Simulation summary

With rev-vdW-DF2, we obtain for layer of O adatoms on the Si-terminated (110) surface of Mo5Si3 (in-plane cell area 1.01 nm²) (remark: the surface itself rearranges) a work function (19.9 per nm²) of 5.58 eV and a mean Bader charge per adsorbate (19.9 per nm²) of -1.48 e.
With rev-vdW-DF2, we obtain for B adatom layer on the (211) face of iridium (in-plane cell area 1.09 nm²) a work function (23.8 per nm²) of 5.05 eV and a mean Bader charge per adsorbate (23.8 per nm²) of 0.10 e.
Calculations on initially bare Cu(111), after adsorbing 4.6 Cl per nm² (0.66 nm² cell) with rev-vdW-DF2//r2SCAN+rVV10 (remark: r2SCAN+rVV10 missed its lab check on level shifts) yield a work function of 5.33 eV and a change in work function from the unmodified surface of 0.27 eV.
Calculations on NO adsorbed on Mo(111) (in-plane cell area 1.2 nm²) with rev-vdW-DF2 (remark: the surface itself rearranges) yield a work function (15.8 per nm²) of 6.03 eV and a mean Bader charge per adsorbate (15.8 per nm²) of -0.94 e.
Calculations on initially clean Al(100) after adsorption of 3.1 O atoms per nm² (surface area of 1.27 nm² per cell) with r2SCAN+rVV10 (remark: a rebuilt layer, which a real surface needn't reach; this method missed its lab check on level shifts) yield a work function of 4.25 eV and a change in work function from the unmodified surface of -0.17 eV.
Calculations on an adlayer of CH3O on Si-terminated TiSi(210) (axes b < c < a) (0.97 nm² cell) with rev-vdW-DF2 yield a work function (1.0 per nm²) of 4.27 eV, a mean Bader charge per adsorbate (1.0 per nm²) of -0.50 e, a work function (2.1 per nm²) of 4.03 eV, a mean Bader charge per adsorbate (2.1 per nm²) of -0.51 e, a work function (3.1 per nm²) of 3.90 eV and a mean Bader charge per adsorbate (3.1 per nm²) of -0.52 e.
Calculations on an adlayer of NH3 on Ni/Si-terminated NiSi(111) (1.16 nm² cell) with rev-vdW-DF2 yield a work function (0.9 per nm²) of 3.96 eV and a mean Bader charge per adsorbate (0.9 per nm²) of 0.00 e.
With rev-vdW-DF2, we obtain for an adsorbed layer of (CH3)3CN on Si-terminated NbSi2(10-12) (in-plane cell area 2.05 nm²) a work function (2.0 per nm²) of 3.80 eV, a mean Bader charge per adsorbate (2.0 per nm²) of -1.39 e, a work function (2.4 per nm²) of 3.71 eV, a mean Bader charge per adsorbate (2.4 per nm²) of -1.36 e, a work function (2.9 per nm²) of 3.53 eV and a mean Bader charge per adsorbate (2.9 per nm²) of -1.37 e.
Calculations on initially bare Ru(0001), after adsorbing 23.8 H per nm² (0.76 nm² cell) with RPBE//r2SCAN+rVV10 (remark: r2SCAN+rVV10 missed its lab check on level shifts) yield a work function of 4.54 eV and a change in work function from the unmodified surface of -0.26 eV.
Calculations on an isolated [100] nanowire with a diameter of 0.8 nm, made of tantalum monoarsenide (TaAs) (space group I4_1md, #109) (10 atoms per unit cell, composition Ta5As5) with PBEsol on rescaled r2SCAN geometries (remark: this method missed its lab check on elements' work functions) yield a work function of 4.17 eV.
Calculations on a free-standing 0.85 nm thick (001) film of TiSi2 (space group Fddd) (with a the shortest axis and c the longest, 4 atomic layers) with RPBE on rescaled r2SCAN geometries (remark: this method missed its lab check on elements' work functions) yield a work function of 3.54 eV.
Calculations on C6H6 adsorbed on W(110) (in-plane cell area 1.78 nm²) with rev-vdW-DF2 yield a work function (2.2 per nm²) of 3.62 eV, a mean Bader charge per adsorbate (2.2 per nm²) of -1.14 e, a work function (2.8 per nm²) of 3.51 eV and a mean Bader charge per adsorbate (2.8 per nm²) of -1.19 e.
Calculations on a free-standing 0.74 nm thick (111) film of NiAl (space group Pm-3m) (9 atomic layers, both faces Al-terminated, with 7.1 H atoms/nm² adsorbed in an ordered layer on the top face) with r2SCAN (remark: this method missed its lab check on elements' work functions) yield a work function (mean of the top and bottom faces) of 4.18 eV.
With rev-vdW-DF2, we obtain for layer of I adatoms on the Al-terminated (100) surface of RuAl (in-plane cell area 1.07 nm²) a work function (3.7 per nm²) of 4.81 eV, a mean Bader charge per adsorbate (3.7 per nm²) of -0.72 e, a work function (4.7 per nm²) of 4.91 eV, a mean Bader charge per adsorbate (4.7 per nm²) of -0.70 e, a work function (5.6 per nm²) of 4.94 eV and a mean Bader charge per adsorbate (5.6 per nm²) of -0.69 e.
Calculations on a freestanding 1.89-nm-thick (111)-oriented thin film of scandium trialuminide (Al3Sc) (space group Pm-3m, #221) (thickness: 8 atomic layers, adsorbate: H (ordered, top side only), coverage: 3.5 atoms/nm²) with PBEsol on rescaled r2SCAN geometries (remark: this method missed its lab check on elements' work functions) yield a work function (mean of the top and bottom faces) of 4.27 eV.
With r2SCAN+rVV10, we obtain for initially bare TiN(100) in which 8.4 N per nm² have been substituted by O (surface area of 0.71 nm² per cell) a work function of 2.43 eV and a change in work function from the unmodified surface of -0.37 eV.